DFT results

## intermetallic Fe2CoNi (space group R-3m)
GGA-PBEsol results
heat of formation: 0.05 eV atom⁻¹

## Li2SbBiO6 (space group R3)
HSE06 results
theoretical energy gap: 3.22 eV

## potassium lead tin chloride K2PbSnCl6 (space group P4/mmm)
PET-OMat-S (machine-learned potential) results
min. optical phonon freq. at Γ (imag. as negative): -62.97 cm-1

## KScSn2O6 (space group Amm2), at 8 GPa
r²SCAN results
lattice constant a: 7.944 Å
b lattice parameter: 5.551 Å
unit-cell parameter c: 5.727 Å
calculated density: 5.490 g/cm³
average distance from each atom to its closest neighbor: 2.070 Å
minimum first-shell distance around Sc: 2.030 Å

## intermetallic ThOs2 (space group Fd-3m)
GGA-PBEsol results
bulk elastic modulus: 231 GPa

## magnesium chromium oxide MgCr2O4 (space group I41/amd), +3% biaxial strain in the (001) plane
LDA results
CBM effective mass: 0.85 mₑ

## MgHg2S2Se (space group P3m1)
PET-OMAD-S (machine-learned potential) results
G_VRH: 13.69 GPa
Young's modulus (Voigt–Reuss–Hill average): 37.84 GPa
elastic stiffness c11: 78.78 GPa
elastic stiffness c12: 45.64 GPa
elastic stiffness c13: 38.86 GPa
elastic stiffness c33: 79.44 GPa

## h-ScN (space group P63/mmc)
GW (G0W0 from LDA) results
theoretical energy gap: 1.61 eV
experiment: ScN (Fm-3m): band gap 0.9 eV